Calculated properties

Within HSE06 on r2SCAN geometries, a Zn atom (bonded to 4 O; 2.90 Å from the defect) at an O vacancy (charge +2; the missing O was bonded to 1 In and 2 Ga; nearest metals In at 2.3 Å, Ga at 2.5 Å, Zn at 2.9 Å, Ga at 3.1 Å and Ga at 3.5 Å) in amorphous InGaZnO4 of low density (5.53 g/cm³) (remark: such values missed their lab check; a learned potential made the glass) is found to have a nuclear quadrupole coupling constant C_Q of ⁶⁷Zn of -11.5 MHz.